Crystal; Space group; Case; Theory; Uniaxial stress, positive in tension [GPa]
SiGe5N8; Pm; +2.4% uniaxial strain along [010], other dimensions held; GGA-PBE; 9.080